Calculated properties

HgGa₂S₂Se₂ [P1] by HSE03 => CBM effective mass 0.18 m_0
BaCu₂O₂ [I4₁/amd] by WC => CBM effective mass 0.34 m_0
Ba₃InO₄F [I4/mcm] by r2SCAN => CBM effective mass 0.47 m_0
Al₂SSe₂ [I4₁md] by HSE06 => CBM effective mass 0.41 m_0
PdSBr [C2/m] by TASK (remark: doubtful) => CBM effective mass 0.75 m_0
BiAs₇S₁₂ [Pm], on the lattice of BiAs7Se12 by HSE06+D3(BJ) => CBM effective mass 0.38 m_0
Tl₃WO₃F₃ [R3] by TASK (remark: doubtful) => CBM effective mass 3.68 m_0
Pb₂ZrO₂Se₂ [I4/mmm], +3% uniaxial strain along [110] by r2SCAN => CBM effective mass 0.29 m_0
Ag₇Zr₆F₃₁ [R3̄], +1% uniaxial strain along [11-20], other dimensions held by r2SCAN => CBM effective mass 0.74 m_0
CsNa₂P [R3̄m], on the lattice of CsNa2As by HSEsol => CBM effective mass 0.15 m_0
α-Zn2V2O7 [C2/c], on the lattice of Ni2V2O7 by PBEsol => CBM effective mass 2.17 m_0
post-perovskite magnesium metagermanate [Cmcm], +1% biaxial strain in the (001) plane, other dimensions held by optB88-vdW => CBM effective mass 0.28 m_0
HgGa₂SSe₃ [P1] by HSE06 => CBM effective mass 0.16 m_0
post-perovskite CaPtO₃ by TASK => CBM effective mass 1.18 m_0
Ge₄SnSTe₂Se₂ [C2/m] by r2SCAN (remark: doubtful: the gap is so narrow that the bands may be inverted) => CBM effective mass 0.15 m_0
wurtzite ZnO [P63mc], +2.4% biaxial strain in the (10-10) plane, other dimensions held by PBEsol => CBM effective mass 0.12 m_0 [experimental value: unstrained ZnO (wurtzite, P63mc): electron mass = 0.27 m_e]